Simulation summary

Within DFT (r2SCAN), zinc on the aluminum site near the interface of a-Al2O3 on a-InGa3Zn2O8 (at a depth of 5.2 Å in amorphous Al2O3 from interface 1, 6-fold coordinated by O) (remark: one site in one model; the glass itself may hold the carrier; the same calculation in HSE06 missed its lab check) is found to have a Fermi level above the amorphous InGa3Zn2O8 VBM at which charge states 0 and -1 have equal formation energy of 0.79 eV. Ga on Hf's site near the interface of amorphous HfO2 on amorphous InGa3Zn2O8 (1.5 Å into the amorphous HfO2 from interface 2, at a site bonded to 6 O) was studied in DFT (r2SCAN) (remark: one site in one model; a metastable level in HSE06; includes a wider rearrangement of the stack; involves a charge at which the stack's own anions bond to each other; the same calculation in HSE06 missed its lab check), where its Fermi level above the amorphous InGa3Zn2O8 VBM at which charge states +1 and 0 have equal formation energy equals 0.31 eV.